{"formula": "BaRh2Zn3", "sg": "#191", "xc": "DFT-r2SCAN", "resistivity × MFP, worst axis [×10⁻¹⁶ Ω m²]": 34.0}